Relaxed structures from a DFT study of Al on Ga's site at the Ga core of the 90° Shockley partial in GaAs (F-43m)

They can include metastable forms and reference structures, such as a clean host or a free molecule. Learned potentials proposed many of the starting structures, and made any amorphous part.

The defect in the dipole's cell (AlAs288Ga287), relaxed in r2SCAN:
576
Lattice="19.6274 -19.6999 0.0151 21.968 19.6999 -0.0305 0 0 16.0337" pbc="T T T"
Ga 22.722 -15.997 0.01
As 15.68 -13.53 0.01
As 22.623 -13.54 0.007
Ga 18.003 -12.709 0.011
As 10.981 -10.249 0.021
As 17.97 -10.249 0.008
Ga 20.29 -9.434 0.006
As 20.325 -6.975 0.006
As 27.201 -6.991 -0.001
Ga 22.642 -6.152 0.002
Ga 29.504 -6.203 0.018
Ga 8.596 -6.113 0.017
Ga 15.705 -6.138 0
As 8.503 -3.658 0.017
As 22.765 -3.692 0.001
As 29.561 -3.745 0.012
Ga 3.809 -2.865 0.014
Ga 18.192 -2.867 0
Ga 25.084 -2.863 -0.007
As 18.536 -0.423 0
Ga 1.103 0.416 0.021
As 35.444 2.828 0.003
As 21.143 2.871 -0.004
Ga 16.644 3.749 -0.005
Ga 23.472 3.709 -0.007
Ga 37.757 3.713 -0.012
As 30.602 6.108 0.03
As 16.711 6.185 0.005
As 23.582 6.164 -0.003
Ga 19.003 6.991 -0.003
Ga 25.911 6.978 0.002
Ga 32.939 6.962 -0.001
As 12.132 9.407 -0.014
As 19.023 9.437 0.002
As 25.947 9.439 -0.002
Ga 14.428 10.202 0.025
Ga 21.319 10.265 -0.007
Ga 28.272 10.264 0.01
As 21.279 12.72 -0.01
As 28.246 12.727 -0.006
Ga 16.686 13.462 -0.01
Ga 23.582 13.544 -0.013
As 23.472 15.999 -0.022
Ga 18.847 16.799 -0.021
As 3.445 -0.415 0.077
Ga 7.908 0.398 0.058
Ga 30.586 3.622 0.085
As 14.403 12.642 0.068
Ga 31.871 -3.017 0.215
Ga 13.89 0.619 0.268
As 32.428 -0.627 0.724
Ga 11.645 0.608 1.303
As 34.721 -0.616 1.741
Ga 12.18 -6.047 1.943
As 12.242 -3.566 1.851
As 28.791 -0.475 1.948
Ga 24.328 0.427 1.932
As 10.964 2.931 1.897
Ga 8.703 7.008 1.945
As 16.981 -16.815 2.011
Ga 19.287 -15.984 2.015
As 19.17 -13.532 2.012
As 26.045 -13.507 1.988
Ga 14.473 -12.741 2.016
Ga 21.477 -12.715 2.009
As 14.467 -10.259 2.009
As 21.44 -10.26 2.007
As 28.305 -10.26 1.988
Ga 30.614 -9.512 2.001
Ga 9.818 -9.385 2.03
Ga 16.803 -9.431 2.014
Ga 23.742 -9.434 2.007
As 30.605 -7.084 2.007
As 16.842 -6.963 2.019
As 23.769 -6.981 2.005
As 9.829 -6.894 2.016
Ga 19.179 -6.152 2.012
Ga 26.074 -6.175 2.001
As 5.024 -3.668 2.026
As 19.307 -3.691 2.016
As 26.166 -3.718 1.998
Ga 35.104 -3.036 2.007
Ga 21.644 -2.857 2.001
Ga 28.47 -2.933 2.013
Ga 14.686 -2.807 1.979
As 21.974 -0.409 1.984
Ga 17.502 0.411 2.031
Ga 39.27 0.432 1.971
As 4.237 2.871 1.999
As 17.717 2.869 2.003
As 24.637 2.874 1.987
Ga 34.155 3.577 2.008
Ga 20.019 3.699 2.003
Ga 27.009 3.672 1.997
Ga 6.492 3.752 1.96
Al 13.211 3.808 1.969
As 27.089 6.141 2
As 34.101 6.077 1.995
As 13.27 6.232 2.002
As 20.128 6.154 2.002
Ga 29.436 6.947 2.041
Ga 15.573 6.983 2.009
Ga 22.435 6.988 2.002
As 15.581 9.418 2.025
As 22.471 9.446 2.001
As 29.463 9.434 2.014
Ga 17.87 10.239 2.007
Ga 24.786 10.273 2.001
As 17.83 12.687 2.006
As 24.76 12.733 1.995
Ga 20.115 13.523 1.996
Ga 27.079 13.571 2.001
As 20.003 15.977 1.983
Ga 22.283 16.816 1.98
As 21.955 19.273 1.985
Ga 32.889 -6.305 2.115
Ga 7.345 -2.791 2.063
As 15.212 -0.398 2.06
Ga 4.646 0.423 2.065
As 31.708 2.774 2.138
As 32.853 -3.873 2.239
As 7.03 -0.338 2.202
Ga 31.034 0.398 2.453
As 11.758 -0.361 3.634
Ga 11.193 -2.749 3.912
As 38.073 -0.429 3.914
Ga 27.646 0.407 3.903
Ga 35.691 0.416 3.879
Ga 9.853 3.799 3.926
As 9.845 6.232 3.942
As 20.439 -16.824 4.018
Ga 22.731 -15.995 4.021
As 15.676 -13.541 4.015
As 22.618 -13.545 4.014
Ga 18.001 -12.717 4.014
Ga 24.91 -12.723 4.007
As 10.982 -10.259 4.026
As 17.972 -10.259 4.013
As 24.865 -10.277 4.008
Ga 27.16 -9.48 3.998
Ga 13.306 -9.384 4.005
Ga 20.292 -9.441 4.011
As 20.329 -6.983 4.01
As 27.158 -7.046 4.005
As 13.325 -6.896 3.983
Ga 29.467 -6.336 4.011
Ga 22.641 -6.154 4.007
Ga 15.682 -6.107 4.02
Ga 8.674 -5.998 4.027
As 29.46 -3.92 4.001
As 36.235 -3.769 4.031
As 22.761 -3.698 4.003
As 15.78 -3.642 4.03
As 8.7 -3.491 4.031
Ga 3.783 -2.877 4.019
Ga 25.075 -2.875 3.998
Ga 18.162 -2.848 4.017
As 3.441 -0.422 4.017
As 25.348 -0.422 3.973
Ga 1.125 0.421 3.994
Ga 20.874 0.421 4.022
As 28.149 2.83 4.024
As 14.285 2.866 3.959
As 21.155 2.872 4.003
As 35.415 2.859 3.996
As 7.57 2.997 3.991
Ga 16.581 3.682 4.002
Ga 23.486 3.704 3.995
Ga 37.754 3.701 3.978
As 16.681 6.137 4.011
As 23.596 6.166 4
Ga 32.941 6.948 4.008
Ga 12.136 7.016 4.002
Ga 18.98 6.96 4.005
Ga 25.926 6.99 4.001
As 12.128 9.442 4.01
As 19.01 9.413 4.007
As 25.97 9.459 4.001
Ga 14.437 10.191 4.038
Ga 21.307 10.25 4.005
Ga 28.301 10.304 4.01
As 21.27 12.706 4
As 28.307 12.788 3.999
Ga 16.686 13.48 4.019
Ga 23.571 13.533 3.996
As 23.454 15.987 3.987
Ga 18.849 16.818 3.98
As 18.526 -0.406 4.075
Ga 14.057 0.392 4.051
Ga 30.569 3.614 4.132
As 30.597 6.1 4.073
As 14.421 12.621 4.078
Ga 31.668 -3.045 4.243
Ga 8.069 0.608 4.288
As 31.154 -0.639 4.771
Ga 10.308 0.598 5.326
As 28.851 -0.622 5.762
As 34.775 -0.48 5.927
Ga 39.248 0.42 5.928
As 10.939 2.921 5.906
As 16.958 -16.824 6.016
Ga 19.272 -15.996 6.02
As 19.161 -13.541 6.022
As 26.043 -13.505 6.025
Ga 14.509 -12.699 6.019
Ga 21.47 -12.724 6.02
As 21.431 -10.268 6.018
As 28.308 -10.262 6.002
As 14.486 -10.232 6.006
Ga 30.609 -9.486 6.03
Ga 9.818 -9.39 6.03
Ga 16.818 -9.422 6.015
Ga 23.733 -9.445 6.01
As 30.602 -7.056 6.038
As 16.856 -6.963 6.01
As 23.755 -6.995 6.013
As 9.828 -6.899 6.029
Ga 19.189 -6.151 6.013
Ga 26.06 -6.205 6.011
Ga 12.176 -6.05 6.007
As 26.127 -3.757 6.011
As 4.998 -3.699 6.014
As 19.318 -3.696 6.008
As 12.23 -3.564 6.005
Ga 28.425 -3.027 5.985
Ga 21.653 -2.864 6.009
Ga 35.077 -2.944 6.018
Ga 7.306 -2.81 6.014
As 21.989 -0.417 6.017
Ga 24.307 0.439 5.997
As 4.232 2.876 6.014
As 17.697 2.864 6.011
As 24.621 2.884 6.008
Ga 13.231 3.71 5.972
Ga 20.013 3.687 6.004
Ga 26.976 3.701 6.001
Ga 34.234 3.693 6.038
Ga 6.496 3.754 6.02
As 20.123 6.146 6.009
As 13.256 6.16 5.99
As 27.078 6.161 6.013
As 34.155 6.155 6.011
Ga 8.708 6.999 5.963
Ga 15.553 6.956 6.017
Ga 22.433 6.976 6.004
Ga 29.421 6.976 6.049
As 15.573 9.398 6.038
As 22.468 9.435 6.006
As 29.457 9.452 6.022
Ga 17.867 10.219 6.011
Ga 24.783 10.258 6.005
As 17.838 12.666 6.01
As 24.75 12.717 5.999
Ga 20.115 13.528 6.002
Ga 27.066 13.548 5.997
As 20.004 15.987 5.989
Ga 22.286 16.826 5.989
As 21.973 19.286 5.965
Ga 32.897 -6.293 6.092
Ga 14.642 -2.782 6.057
As 6.749 -0.401 6.094
Ga 4.468 0.413 6.055
Ga 17.326 0.419 6.071
As 32.866 -3.858 6.172
As 14.934 -0.334 6.199
As 31.908 2.826 6.152
Ga 32.549 0.443 6.46
As 10.198 -0.387 7.636
Ga 10.815 -2.774 7.912
As 25.507 -0.421 7.938
Ga 27.899 0.419 7.897
Ga 35.929 0.392 7.882
Ga 9.872 3.768 7.926
As 20.429 -16.825 8.027
Ga 22.722 -15.997 8.027
As 15.68 -13.53 8.027
As 22.623 -13.54 8.024
Ga 18.002 -12.709 8.028
Ga 24.906 -12.681 8.017
As 10.981 -10.249 8.038
As 17.97 -10.249 8.025
As 24.878 -10.237 8.016
Ga 13.315 -9.413 8.014
Ga 20.29 -9.434 8.023
Ga 27.182 -9.44 8.005
As 20.325 -6.975 8.023
As 27.201 -6.991 8.016
As 13.356 -6.941 7.99
Ga 22.642 -6.153 8.019
Ga 29.504 -6.203 8.035
Ga 8.596 -6.114 8.034
Ga 15.705 -6.139 8.017
As 36.226 -3.795 8.004
As 8.503 -3.658 8.034
As 15.833 -3.684 8.012
As 22.765 -3.692 8.017
As 29.561 -3.744 8.029
Ga 3.809 -2.865 8.031
Ga 18.192 -2.868 8.017
Ga 25.084 -2.863 8.01
As 18.536 -0.424 8.017
As 38.224 -0.436 7.965
Ga 1.103 0.416 8.038
Ga 20.856 0.422 8
As 35.444 2.828 8.02
As 7.628 2.878 7.999
As 21.143 2.871 8.012
As 28.186 2.858 7.982
As 14.36 2.998 8.007
Ga 16.642 3.749 8.016
Ga 23.472 3.709 8.01
Ga 37.757 3.713 8.004
As 30.602 6.108 8.047
As 9.84 6.203 7.962
As 16.71 6.185 8.022
As 23.582 6.163 8.014
Ga 12.138 6.976 7.992
Ga 19.003 6.99 8.014
Ga 25.911 6.978 8.018
Ga 32.939 6.962 8.016
As 12.132 9.408 8.003
As 19.023 9.437 8.019
As 25.947 9.438 8.015
Ga 14.428 10.202 8.042
Ga 21.319 10.264 8.01
Ga 28.272 10.263 8.027
As 21.279 12.719 8.007
As 28.246 12.727 8.011
Ga 16.686 13.462 8.007
Ga 23.582 13.544 8.004
As 23.471 15.999 7.995
Ga 18.847 16.799 7.996
As 3.445 -0.415 8.094
Ga 7.907 0.397 8.074
Ga 30.586 3.622 8.102
As 14.403 12.642 8.085
Ga 31.871 -3.017 8.232
Ga 13.889 0.616 8.286
As 32.428 -0.627 8.741
Ga 11.644 0.607 9.319
As 34.721 -0.616 9.758
As 12.242 -3.566 9.868
Ga 24.328 0.427 9.949
As 10.97 2.929 9.912
As 16.981 -16.815 10.028
Ga 19.286 -15.984 10.032
As 19.17 -13.532 10.029
As 26.045 -13.507 10.005
Ga 14.473 -12.741 10.033
Ga 21.477 -12.715 10.026
As 14.467 -10.259 10.026
As 21.44 -10.26 10.024
As 28.305 -10.26 10.005
Ga 30.614 -9.511 10.018
Ga 9.818 -9.385 10.046
Ga 16.803 -9.432 10.031
Ga 23.742 -9.434 10.023
As 30.605 -7.083 10.024
As 16.842 -6.964 10.036
As 23.769 -6.981 10.022
As 9.829 -6.894 10.033
Ga 19.179 -6.152 10.029
Ga 26.074 -6.175 10.018
Ga 12.18 -6.048 9.96
As 5.024 -3.669 10.043
As 19.308 -3.692 10.033
As 26.166 -3.718 10.015
Ga 35.104 -3.036 10.024
Ga 21.644 -2.857 10.018
Ga 28.469 -2.933 10.029
Ga 14.686 -2.808 9.996
As 28.791 -0.475 9.965
As 21.974 -0.409 10.001
Ga 17.502 0.411 10.048
Ga 39.27 0.432 9.988
As 4.237 2.871 10.016
As 17.718 2.868 10.02
As 24.638 2.874 10.003
Ga 34.155 3.577 10.025
Ga 20.02 3.698 10.02
Ga 27.009 3.672 10.014
Ga 6.492 3.752 9.977
Ga 13.212 3.818 9.985
As 27.089 6.141 10.017
As 34.101 6.077 10.012
As 13.27 6.236 10.018
As 20.128 6.154 10.019
Ga 8.703 7.008 9.962
Ga 15.574 6.982 10.026
Ga 22.435 6.988 10.019
As 15.58 9.418 10.042
As 22.471 9.446 10.017
As 29.463 9.434 10.031
Ga 17.869 10.239 10.024
Ga 24.786 10.273 10.018
As 17.83 12.687 10.023
As 24.76 12.733 10.012
Ga 20.115 13.523 10.013
Ga 27.079 13.571 10.018
As 20.003 15.977 10
Ga 22.283 16.816 9.997
As 21.955 19.273 10.002
Ga 32.889 -6.305 10.131
Ga 7.345 -2.791 10.08
As 15.212 -0.399 10.077
Ga 4.646 0.423 10.082
Ga 29.436 6.947 10.057
As 7.03 -0.338 10.219
As 31.708 2.774 10.155
As 32.853 -3.873 10.256
Ga 31.034 0.398 10.47
As 11.756 -0.361 11.649
Ga 11.193 -2.749 11.929
As 38.073 -0.429 11.93
Ga 27.646 0.407 11.92
Ga 35.691 0.416 11.896
Ga 9.858 3.799 11.941
As 20.438 -16.824 12.034
Ga 22.731 -15.995 12.037
As 15.676 -13.541 12.032
As 22.618 -13.545 12.031
Ga 18 -12.717 12.031
Ga 24.91 -12.723 12.024
As 10.982 -10.259 12.043
As 17.972 -10.259 12.03
As 24.865 -10.277 12.024
Ga 27.16 -9.48 12.014
Ga 13.306 -9.384 12.022
Ga 20.292 -9.441 12.028
As 20.329 -6.983 12.027
As 27.158 -7.046 12.022
As 13.325 -6.896 12
Ga 29.467 -6.336 12.028
Ga 22.641 -6.154 12.024
Ga 15.682 -6.108 12.037
Ga 8.674 -5.999 12.044
As 29.46 -3.92 12.018
As 36.235 -3.769 12.048
As 22.761 -3.698 12.02
As 15.78 -3.642 12.047
As 8.7 -3.492 12.048
Ga 3.783 -2.877 12.035
Ga 25.075 -2.875 12.015
Ga 18.162 -2.848 12.034
As 3.441 -0.422 12.034
As 25.348 -0.422 11.99
Ga 1.125 0.421 12.011
Ga 20.874 0.421 12.039
As 28.149 2.83 12.041
As 14.286 2.868 11.971
As 21.156 2.872 12.019
As 35.415 2.859 12.013
As 7.573 2.997 12.006
Ga 16.581 3.682 12.018
Ga 23.487 3.704 12.012
Ga 37.754 3.701 11.995
As 16.681 6.137 12.028
As 9.846 6.231 11.958
As 23.596 6.166 12.017
Ga 32.941 6.948 12.025
Ga 12.136 7.014 12.019
Ga 18.98 6.96 12.022
Ga 25.926 6.99 12.018
As 12.128 9.442 12.026
As 19.01 9.413 12.023
As 25.97 9.459 12.017
Ga 21.307 10.25 12.021
Ga 28.301 10.304 12.027
As 21.27 12.706 12.016
As 28.306 12.788 12.016
Ga 16.686 13.48 12.035
Ga 23.571 13.533 12.013
As 23.454 15.987 12.003
Ga 18.849 16.818 11.997
As 18.526 -0.406 12.092
Ga 14.055 0.395 12.064
Ga 30.569 3.614 12.149
As 30.597 6.1 12.09
Ga 14.437 10.192 12.054
As 14.421 12.621 12.095
Ga 31.668 -3.045 12.26
Ga 8.069 0.607 12.305
As 31.154 -0.639 12.787
Ga 10.308 0.597 13.343
As 28.851 -0.622 13.779
As 34.775 -0.48 13.944
Ga 39.248 0.42 13.945
As 10.94 2.921 13.922
As 16.958 -16.824 14.033
Ga 19.272 -15.996 14.037
As 19.161 -13.541 14.039
As 26.043 -13.505 14.042
Ga 14.509 -12.699 14.036
Ga 21.47 -12.724 14.037
As 21.431 -10.268 14.035
As 28.308 -10.262 14.018
As 14.485 -10.232 14.023
Ga 30.609 -9.487 14.046
Ga 9.818 -9.39 14.047
Ga 16.818 -9.422 14.032
Ga 23.733 -9.445 14.027
As 16.856 -6.963 14.027
As 23.755 -6.995 14.03
As 9.828 -6.899 14.045
Ga 19.189 -6.151 14.03
Ga 26.06 -6.205 14.028
Ga 12.176 -6.05 14.024
As 26.127 -3.757 14.028
As 4.999 -3.699 14.031
As 19.318 -3.696 14.025
As 12.23 -3.563 14.022
Ga 28.425 -3.027 14.002
Ga 21.653 -2.864 14.026
Ga 35.077 -2.944 14.035
Ga 7.306 -2.81 14.03
As 21.989 -0.417 14.034
Ga 24.307 0.439 14.014
As 4.232 2.876 14.029
As 17.699 2.864 14.026
As 24.621 2.884 14.025
Ga 13.231 3.71 13.982
Ga 20.015 3.687 14.02
Ga 26.976 3.701 14.018
Ga 6.496 3.754 14.034
As 20.123 6.147 14.025
As 13.256 6.16 14.007
As 27.078 6.162 14.03
As 34.155 6.155 14.028
Ga 8.708 6.999 13.98
Ga 15.554 6.956 14.034
Ga 22.434 6.976 14.021
As 22.469 9.435 14.023
As 29.457 9.452 14.039
Ga 17.867 10.219 14.028
Ga 24.783 10.258 14.021
As 17.838 12.666 14.027
As 24.75 12.717 14.016
Ga 20.115 13.529 14.018
Ga 27.066 13.548 14.014
As 20.004 15.987 14.006
Ga 22.286 16.826 14.006
As 21.973 19.286 13.981
As 30.602 -7.056 14.055
Ga 32.897 -6.293 14.109
Ga 14.642 -2.78 14.073
As 6.749 -0.401 14.111
Ga 4.468 0.413 14.072
Ga 17.326 0.419 14.088
Ga 34.234 3.693 14.055
Ga 29.421 6.976 14.066
As 15.573 9.399 14.055
As 32.866 -3.859 14.189
As 14.933 -0.331 14.214
As 31.908 2.826 14.169
Ga 32.549 0.443 14.476
As 10.199 -0.387 15.653
Ga 10.815 -2.773 15.929
Ga 27.899 0.419 15.914
Ga 35.929 0.392 15.899
Ga 9.87 3.767 15.942
As 20.43 -16.825 16.044
Ga 24.906 -12.681 16.033
As 24.878 -10.237 16.033
Ga 13.315 -9.413 16.031
Ga 27.182 -9.44 16.022
As 13.356 -6.941 16.007
As 36.226 -3.795 16.021
As 15.833 -3.682 16.029
As 25.507 -0.421 15.955
As 38.224 -0.436 15.982
Ga 20.855 0.422 16.017
As 7.626 2.878 16.014
As 28.186 2.858 15.999
As 14.36 3.005 16.02
As 9.84 6.202 15.978
Ga 12.138 6.976 16.01
